DFT results

H2O adsorbed on a full inhibitor layer of isopropanol (bound by iPrOH → C3H7O* + ½ H2; 3.4 per nm²) on pristine Cu(111) (1.48 nm² supercell) was studied in r2SCAN+rVV10, where its nearest-neighbour distance from the molecule's H to surface Cu equals 2.52 Å and its Bader net charge of the adsorbate equals -0.06 e.